DFT results

With PBE+U, we obtain for ordered Ba₀.₅Ca₀.₅Hf₀.₅Ti₀.₅O₃ in I-4, #82 (remark: doubtful: it includes the strain energy of another functional's geometry) a mixing energy relative to BaCaTi₂O₆ and BaCaHf₂O₆ in the I-42m structure of 3.054 meV per atom.